Computed values

With RPBE on rescaled r2SCAN geometries, we obtain for I trapped at a vacancy in rhodium metal [Fm-3m, cubic] (remark: not checked against measurements; the small cell strains the interstitial, raising its energy) a log₁₀ c_v for 50% I trapping at 100 °C (c_v in vacancies per host atom) of -95.5, a log₁₀ c_v for 50% I trapping at 400 °C (c_v in vacancies per host atom) of -52.9 and a log₁₀ c_v for 50% I trapping at 800 °C (c_v in vacancies per host atom) of -33.1.

Calculations on I trapped at a vacancy of Al in scandium trialuminide [Pm-3m, cubic] with r2SCAN+rVV10 on rescaled r2SCAN geometries (remark: not checked against measurements; the small cell strains the interstitial, raising its energy) yield a log₁₀ c_v for 50% I trapping at 100 °C (c_v in vacancies per host atom) of -55.3, a log₁₀ c_v for 50% I trapping at 400 °C (c_v in vacancies per host atom) of -30.6 and a log₁₀ c_v for 50% I trapping at 800 °C (c_v in vacancies per host atom) of -19.2.